{"compound": "m-HfO₂", "system": "(N_{O}–Si_{Hf}) defect complex, charge +2, spin 1/2, on the O site with 3 Hf at a mean 2.08 Å, about C1 symmetry, nucleus: O with 1 Si at 1.71 Å and 2 Hf at 2.15 to 2.19 Å, 2.38 Å from the atom with the most spin", "method": "PBEsol on HSE06 geometries", "¹⁷O Fermi contact term [MHz]": -22.6, "axial component of the ¹⁷O hyperfine tensor, (A∥ − A_iso)/2 [MHz]": -7.77, "CQ(¹⁷O) [MHz]": -3.49, "net unpaired spin inside the atomic Voronoi polyhedron [electrons]": 0.049}